| compound | case | functional | remark | standard Gibbs energy change at 25 °C [kJ/mol] |
|---|---|---|---|---|
| aqueous conversion of [Cd(C2H8N2)(OH)(H2O)2]⁺ (distorted trigonal bipyramidal, singlet, ligand bound by 2 amine N) to [Cd(C2H8N2)(OH)]⁺ (trigonal planar, singlet, ligand bound by 2 amine N) | balanced by liquid water; ligand, in any protonation state: ethylenediamine | PBE0-D3(BJ)/SMD//B3LYP-D4 with no outer waters | not checked against measurements | 5.8 |
| aqueous conversion of [Pt(SO4)2(H2O)2]²⁻ (square planar, singlet, ligand bound by 2 sulfuryl O) to [Pt(SO4)2]²⁻ (square planar, singlet, ligand bound by 4 sulfuryl O) | balanced by liquid water; ligand, in any protonation state: sulfate | LC-ωPBE-D3(BJ)/SMD//B3LYP-D4 with no outer waters | not checked against measurements | 12.1 |
| aqueous conversion of [MoO(C2O4)(OH)(H2O)2] (distorted octahedral, doublet, ligand bound by 2 carboxyl O) to [MoO(C2O4)(OH)(H2O)] (trigonal bipyramidal, doublet, ligand bound by 2 carboxyl O) | balanced by liquid water; ligand, in any protonation state: oxalate | r²SCAN-D4/SMD//B3LYP-D4 with no outer waters | not checked against measurements | 9.4 |
| aqueous conversion of [Sr(C10H12N2O8)(H2O)3]²⁻ (tricapped trigonal prismatic, singlet, ligand bound by 2 amine N and 4 carboxyl O) to [Sr(C10H12N2O8)(H2O)2]²⁻ (dodecahedral, singlet, ligand bound by 2 amine N and 4 carboxyl O) | balanced by liquid water; ligand, in any protonation state: ethylenediaminetetraacetate | LC-ωPBE-D3(BJ)/SMD//B3LYP-D4 with no outer waters | not checked against measurements | -21.5 |
| aqueous conversion of [Au(C3H2O4)2]⁻ (square planar, singlet, ligand bound by 4 carboxyl O) to [Au(C3H2O4)(C3H3O4)(OH)]⁻ (square planar, singlet, ligand bound by 3 carboxyl O, protonated at carboxyl O) | balanced by liquid water; ligand, in any protonation state: malonate | ωB97M-V/SMD//B3LYP-D4 with no outer waters | not checked against measurements | 7.2 |
| aqueous conversion of [Cu(C6H12NO4)(H2O)2]⁺ (distorted octahedral, doublet, ligand bound by 2 alcohol OH, 1 amine N and 1 carboxyl O, protonated at coordinated alcohol O ×2) to [Cu(C6H12NO4)(H2O)3]⁺ (octahedral, doublet, ligand bound by 1 alcohol OH, 1 amine N and 1 carboxyl O, protonated at alcohol O and coordinated alcohol O) | balanced by liquid water; ligand, in any protonation state: bicinate | LC-ωPBE-D3(BJ)/SMD//B3LYP-D4 with no outer waters | not checked against measurements | 23.5 |